Simulation summary

When Al4Ca (I4/mmm) (0.2 at.% excess Al) is calculated with RPBE + dilute-defect thermodynamics (remark: the same calculation in r2SCAN missed its lab check on diffusion in compounds; a lower path may exist), the c-axis effective activation energy for diffusion mediated by Ca interstitials at 300 °C, E_f + Em is 5.28 eV.